Calculated properties

When Y<sub>2</sub>FeNi<sub>2</sub> (space group Immm) is calculated with r2SCAN, the stiffness coefficient c<sub>11</sub> is 162 GPa, the stiffness coefficient c<sub>12</sub> is 78.8 GPa, the stiffness coefficient c<sub>13</sub> is 68.2 GPa, the stiffness coefficient c<sub>22</sub> is 113 GPa, the stiffness coefficient c<sub>23</sub> is 51.6 GPa and the stiffness coefficient c<sub>33</sub> is 159 GPa.
We ran r²SCAN+U on Mn<sub>3</sub>PaO<sub>6</sub> (space group P1) and found that its average net Bader charge per Mn atom is 1.63 e, its average net Bader charge per Pa atom is 2.91 e and its average net Bader charge per O atom is -1.30 e.
When Zr<sub>3</sub>Ru<sub>4</sub>In (space group R-3m) is calculated with r2SCAN, the In 5p electron count per atom (filled states) is 2.2 and the centroid of the occupied In 5p PDOS (E<sub>F</sub> = 0) is -3.13 eV.
When W<sub>3</sub>B (space group Cmcm) is calculated with r2SCAN, the V<sub>zz</sub>(B) is 0.39 ×10²¹ V/m², the B quadrupolar asymmetry parameter η<sub>Q</sub> is 0.41, the magnitude of C<sub>Q</sub>(B) is 0.385 MHz and the highest B NQR frequency is 0.197 MHz.